| Formula | Case | Method | Remark | Maximum PF/τ at 600 K with a Seebeck coefficient of at least 100 μV/K in magnitude [×10¹⁰ W/(m K² s)] | Maximum PF/τ at 900 K with a Seebeck coefficient of at least 100 μV/K in magnitude [×10¹⁰ W/(m K² s)] |
|---|---|---|---|---|---|
| half-Heusler BiHoPt | CB electrons | r²SCAN + spin-orbit coupling | The undoped crystal's own electrons and holes change the coefficient by 10 μV/K or more up to 10¹⁹ per cm³ at 300 K, up to 10²⁰ at 600 K and up to 10²⁰ at 900 K, and the second set's often at heavier doping and lower temperature too. Those values hang on the overlap, and on giving electrons and holes the same relaxation time. In the DFT code and without spin-orbit coupling, HSE06 gives these bands no gap | 20 | 62 |